compound; space group; system; theory; remark; result
tetragonal Mo2N; I4_1/amd; Mo-site K (KMo); r2SCAN; -; "q_Bader(K) 0.57 e; K site moment, m(K) 0 μ_B; relaxation volume 10.1 Å^3; minimum K-N distance 2.33 angstrom; minimum K-Mo distance 2.87 angstrom"
cubic Y2O3; Ia-3; N–Si complex (NO–SiY), charge +4, C1 symmetry, local vibrational mode: the 2nd highest of 6; PBEsol at r2SCAN's lattice; its lab check passed, but had no case like this; harmonic vibrational wavenumber 920 cm-1
α-NbO2; I41/a; interstitial C, in the growth that favours it most, with chemical potentials relative to the elements of 0 eV for C; r2SCAN with HSE06 band edges; "a lower state may be missing; not converged with the cell's size; not checked against measurements"; E_f(q = 0, EF = E_VBM) 3.94 eV
NH2/NH-terminated β-Si3N4(10-10) with 4.5 NH2 nm⁻² and 4.5 NH nm⁻²; -; reacted O3 (split into H2NO (with NH2 from the slab, with no bond to the surface) and O2 (on Si)), θ = 0.76 nm⁻²; r2SCAN on r2SCAN+rVV10 geometries; other products may be lower; vacuum level with the adsorbate relative to that of the adsorbate-free surface 0.38 eV
amorphous SiO2 with 2.1 OSiMe3 and 2.1 OH per nm²; -; "B atom (in BCl2; bonded to 2 Cl, and to C of the surface) of reacted BCl3 (split into CH3BCl2 (with CH3 from the slab, with no bond to the surface) and Cl (on Si)), coverage 0.69 per nm²"; r2SCAN ΔSCF on r2SCAN+rVV10 geometries; "its lab check passed, but had no case like this; one small patch, and a learned potential made the glass; the surface is metastable, as it has a lower form; other products may be lower"; EB(B 1s) (adsorbate-free surface E_vac = 0, calibrated to one experimental line) 197.49 eV
F_O in amorphous In-Ga-Zn-O (In:Ga:Zn = 1:3:6); -; O site originally coordinated by Ga (1.83 Å) and three Zn (1.94, 1.94 and 2.40 Å); DD-PBE0; "a learned potential made the glass; not checked against measurements; one site in one model"; Fermi level, counted upwards from the conduction band minimum, at which the ion takes two electrons and parts into a neutral O vacancy and a distant ion (charge +1) -0.06 eV
missing O atom with N added, near the boundary of amorphous HfO2 on amorphous SiO2 (model 2); -; 0.3 angstroms inside the HfO2 (amorphous) from interface 1; r2SCAN; "one site in one model; a lower structure may be missing; not checked against measurements"; "energy required to remove the N atom to a free neutral atom at fixed defect charge +2 1.94 eV; Eb(N) at EF = midgap of a-HfO2 (vs. free N atom, Eb > 0 means bound) 5.15 eV"
(100) surface of MgO, initially bare, where 0.7 O per nm² are each replaced by 2 Cl; -; recoil ejection of MgCl from the surface, MgCl (bridging ligands included) given a 15.18 eV kick normal to and out of the surface, 4 Mg-O and 3 Cl-Mg bonds to the surface, Mg lying 2.45 Å below the top atom, 1.41 nm² lateral cell, 0 K, one MD run; r2SCAN molecular dynamics; -; "E_kin,⊥(MgCl) at t = 7.74 fs 14.31 eV; E_kin,⊥(MgCl) at t = 15.67 fs 12.47 eV; E_kin,⊥(MgCl) at t = 23.95 fs 10.35 eV; E_kin,⊥(MgCl) at t = 32.64 fs 8.36 eV; E_kin,⊥(MgCl) at t = 43.32 fs 6.37 eV; E_kin,⊥(MgCl) at t = 54.63 fs 4.74 eV"
a Ga vacancy near the interface of Al2SiO5 on GaN(0001); -; 4.1 Å into the GaN from interface 2, the N face, (000-1), of GaN against Al2SiO5, at a site bonded to 4 N; HSE06; "one site in one model; the defect moves or rebonds away from this site; not converged with the cell's size; this method missed its lab check"; "effective correlation energy U_eff at charge state +2 0.31 eV; effective correlation energy U_eff at charge state +1 -0.39 eV"
SiGe (F-43m) with Mg on 6.25% of the Si sites (1.5×10²¹ cm⁻³); -; ordered alloy, periodic array of neutral dopants, at the undoped r2SCAN lattice, site symmetry -43m; r2SCAN; not checked against measurements; "mean nearest-neighbour distance of magnesium 2.551 angstrom; magnitude of the Mg off-centring from the lattice site 0.00 angstrom; average nearest-neighbor distance of the replaced atom in the undoped crystal 2.402 angstrom"
adsorbate-free wurtzite-structure ZnO(10-10); -; ordered monolayer of the thiol C6H6S (R-SH → RS* + H*, R = phenyl, H* on a surface anion), molecular coverage 2.98 nm⁻², 1 per periodic cell; rev-vdW-DF2; "this kind of calculation missed its lab check; such changes were mostly too negative"; ΔWF upon coating (vacuum-level offset, band bending not included) -0.68 eV
Pr-substituted polar orthorhombic HfO2 with Pr on 18.8% of cation sites and 4.69% of the O sites vacant to compensate it; -; no applied stress, one SQS realization with cell contents Hf26Pr6O61; LDA; "not checked against measurements; the polar phase is strongly distorted"; mean high-frequency relative permittivity 5.01
gaseous YH(tBu)2; -; name: bis(tert-butyl)hydridoyttrium; ωB97M-V//ωB97X-D3(BJ); -; ΔE for cation relaxation from the neutral equilibrium structure to a rearranged structure -0.84 eV
As dangling-bond defect (two As–Ga back bonds, one As–In) after H addition, in the interfacial region of Al2O3 on In0.5Ga0.5As(110); -; d = 0.6 Å into In0.5Ga0.5As, measured from interface 1 (Al2O3 on the upper (110) face of In0.5Ga0.5As); HISS; "one site in one model; the defect moves or rebonds away from this site; a lower structure may be missing; includes a wider rearrangement of the stack; not checked against measurements"; "hydrogen binding energy referenced to the free atom (Fermi energy at the In0.5Ga0.5As valence-band maximum, positive if favourable) 2.24 eV; E_bind(H) (isolated-atom reference, exothermic positive, EF at midgap of In0.5Ga0.5As) 1.92 eV"
gaseous SiH3CH2SiH2Me; -; name: 1,3-disilabutane; binary-encounter-Bethe (BEB) theory on G0W0 levels//ωB97X-D3(BJ); not checked against measurements; "Maxwellian electron-impact ionization rate coefficient at Te = 2 eV 2.7e-16 m³/s; Maxwellian electron-impact ionization rate coefficient at Te = 3 eV 2.7e-15 m³/s; Maxwellian electron-impact ionization rate coefficient at Te = 5 eV 2e-14 m³/s; Maxwellian electron-impact ionization rate coefficient at Te = 10 eV 1.1e-13 m³/s"
one Ti atom on free-standing pristine monolayer 1H-WSe2, at 2% biaxial tension; -; -; r2SCAN+rVV10; "this method missed its lab check; at its deepest site the atom has taken the place of one W, which it pushed off"; "E_ads at the most favorable site, referenced to the isolated atom, positive for binding 2.87 eV; energy relative to bulk Ti at its deepest site 2.00 eV"
a-InGaZnO (In:Ga:Zn = 2:1:2); -; "Zn atom (bonded to 4 O; 3.21 Å from the defect) at an O vacancy (charge 0; the missing O was bonded to 2 In and 1 Zn; nearest metals In at 1.9 Å, Zn at 2.3 Å, Zn at 2.6 Å, In at 2.7 Å and Zn at 3.2 Å)"; LAK on r2SCAN geometries; "such values missed their lab check; a learned potential made the glass; it may ionize in a larger cell"; zinc-67 quadrupolar coupling C_Q -24.9 MHz
polar o-ZrO2 co-doped with cation-site Sc (6.25%) and anion-site Cl (3.12%); -; unstressed, one Zr30Sc2O62Cl2 special quasi-random structure, single-domain, long axis labelled 1, positive 3 along the polarization relative to the fluorite parent phase; LDA; not checked against measurements; "33 component of the piezoelectric stress tensor e -1.89 C/m2; 31 component of the piezoelectric stress tensor e -1.31 C/m2; 32 component of the piezoelectric stress tensor e -1.74 C/m2; 15 component of the piezoelectric stress tensor e -0.23 C/m2; 24 component of the piezoelectric stress tensor e 0.68 C/m2"
zinc-blende GaAs; F-43m; C on As's site next to a vacancy of As, charge +1, spin 1/2, about Cs symmetry, nucleus: Ga with 4 As at 2.45 to 2.47 Å, 3.99 Å from the atom with the most spin; DD-PBE0 on HSE06 geometries; "this charge is never the stable one; the isotropic part lacks core polarization"; "Fermi contact term for ⁶⁹Ga 39.8 MHz; dipolar hyperfine coupling T(⁶⁹Ga) (A∥ = A_iso + 2T) 3.82 MHz"
amorphous HfO2 on an amorphous InGaZn4O7 substrate; -; "Ga atom (bonded to 3 O at 1.86 to 1.92 Å and 1 N at 1.87 Å; bonded to the added N; 0.6 Å into the amorphous InGaZn4O7 from the interface) at an O vacancy with added N (charge -1; 0.9 Å into the amorphous InGaZn4O7 from the interface) in a stack"; HSE06 ΔSCF; "atoms' shifts narrowly missed their lab check; one small model of the interface"; Ga 2p CLS vs. mean BE inside defect-free a-InGaZn4O7 -0.74 eV
hydroxylated monoclinic HfO2(001), with 7.6 bridging OH per nm²; -; "C atom (in C9H21O3Ti; bonded to 3 H and C; one of 6 alike) of the adsorbed product of the step O-H* + Ti(OiPr)4 → O-Ti(OiPr)3* + iPrOH, coverage 0.95 per nm²"; PBEsol ΔSCF on r2SCAN+rVV10 geometries; "its lab check passed, but had no case like this; the product may have lower forms"; EB(C 1s) (adsorbate-free surface E_vac = 0, calibrated to one experimental line) 289.76 eV
aqueous cleavage of the Ge-Ge bond of GeH2(OH)-GeH3 (a cluster model of germanium) by F⁻ with NH4⁺; -; extra explicit H2O: 3, etchant: 1 mol/L, preassociated, mechanism: associative; ωB97M-V/SMD//B3LYP-D4; "this method missed its lab check; no saddle was found, so a constrained structure stands in for it"; activation free energy from the separated reactants to the first transition state (Ge–F bond formation) at 25 °C 46.8 kJ mol⁻¹
reaction MoH2(EtCp)2* → MoH2(EtCp)* + (EtCp)* on Mo(110) precovered with 9.1 H per nm²; -; surface cell area 1.75 nm²; harmonic transition-state theory on RPBE//rev-vdW-DF2; "only an estimate, as no saddle converged; may be too fast, as any rise to the separated fragments isn't counted"; log10 γ (reaction probability per gas-phase collision with the surface, no blocking by the layer, 300 °C) 0.0
cubic ordered Ga0.75Al0.25P; P-43m; Ga-site Au (AuGa), ordered phase of the alloy; G0W0 from r2SCAN + r2SCAN relaxation energies; "spin-orbit coupling matters here, and is left out; less sure for a partly filled d or f shell; not converged with the cell's size; not checked against measurements"; trap level Et − Ev (-1/-2) 1.32 eV